[DFT (r2SCAN)] Al3P2As in I-4m2, at 2 GPa: average volume per atom = 20.8 Å3/atom
[mBJ] Li2CdSiSe4 in I-4: calculated minimum direct energy gap = 3.624 eV
[DFT (r2SCAN)] LiAuP2 in C2/m, No. 12: formation enthalpy = -0.41 eV/atom
[HSE03] Sr2PtAgN in P4/mmm, No. 123: N(E) within ~0.2 eV of EF = 0.324 states/eV per atom
[LDA+U] Ag3VS3Se in R3m, No. 160: average volume per atom = 24.7 Å3/atom
[DFT (r2SCAN)] Hg7S6Se in R3m, No. 160: formation enthalpy = -0.23 eV/atom
[DFT-PBEsol] NaLi2AlF6 in R-3, No. 148: average volume per atom = 10.6 Å3/atom
[MACE-MPA-0 (machine-learned potential)] In3Al2As5 in R3m: average volume per atom = 27.0 Å3/atom